| crystal | space group | theory | remark | highest optical phonon frequency at Γ [cm^-1] |
|---|---|---|---|---|
| TiIr2Au | P4/mmm | PET-OMAD-S (machine-learned potential) | without LO-TO splitting | 200 |